First-principles data

[HSE06+SOC] AlP0.875Sb0.125/Ge on Ge(110) (remark: this method failed a lab check: barrier for electrons): CBO (second layer − the first layer) = 0.241 eV